At the SevenNet-0 (machine-learned potential) level, InMg5Zn (P4/mmm, No. 123) shows a bulk modulus B0 of 38 GPa.

According to r2SCAN meta-GGA, Sr2PbS3 (P-3m1) has a hole conductivity effective mass (directional harmonic mean) of 0.506 m0.

At the r2SCAN meta-GGA level, CsHfLi2RbSe4 (P2, No. 3) shows a hole conductivity effective mass (directional harmonic mean) of 1.053 m0, a highest zone-center phonon frequency of the computed cell of 395.4 cm-1 and a Cs2Li2HfSe4–Rb2Li2HfSe4 mixing energy (C222 endmembers as reference) of 1.619 meV per atom.

At the DFT (PBEsol) level, Cs2AgAs (Cmcm) shows a heat of formation of -0.4 eV atom⁻¹.